First-principles data

WC-type MoN (space group P-6m2) by r²SCAN => root-mean-square Fermi velocity 6.70 10⁵ m/s, plasma frequency along a 7.36 eV, plasma frequency along b 7.36 eV, plasma frequency along c 8.67 eV
Hf2Al (space group I4/mcm) by r²SCAN => root-mean-square Fermi velocity 3.40 10⁵ m/s, plasma frequency along a 2.99 eV, plasma frequency along b 2.99 eV, plasma frequency along c 4.67 eV
L12 Pd₃Sn (space group Pm3̄m, cubic) by r²SCAN => root-mean-square Fermi velocity 3.81 10⁵ m/s
NiAs-type ScTe (space group P63/mmc) by r²SCAN => root-mean-square Fermi velocity 3.72 10⁵ m/s, plasma frequency along a 2.66 eV, plasma frequency along b 2.66 eV, plasma frequency along c 3.80 eV
Zr2AsSe (space group R3m) by r²SCAN => root-mean-square Fermi velocity 4.18 10⁵ m/s, plasma frequency along a 3.55 eV, plasma frequency along b 3.55 eV, plasma frequency along c 4.48 eV
SrMgPt (space group Pnma, orthorhombic) by r²SCAN => root-mean-square Fermi velocity 6.39 10⁵ m/s, plasma frequency along a 3.73 eV, plasma frequency along b 4.06 eV, plasma frequency along c 3.36 eV
Hf₂Te₃ (space group R3̄, rhombohedral) by r²SCAN => root-mean-square Fermi velocity 4.42 10⁵ m/s, plasma frequency along a 3.19 eV, plasma frequency along b 3.19 eV, plasma frequency along c 0.76 eV
Nb5Al2C3 (space group R-3m) by r²SCAN => root-mean-square Fermi velocity 4.43 10⁵ m/s, plasma frequency along a 3.94 eV, plasma frequency along b 3.94 eV, plasma frequency along c 1.27 eV